First-principles data

[PET-OMat-S (machine-learned potential)] Sb2GaP3 [R3]: formation energy per atom = 0.15 eV/atom
[PET-OMat-S (machine-learned potential)] tetragonal In2LiAgSe4 [I-4] (remark: without LO-TO splitting): top zone-centre optical mode = 307 cm^-1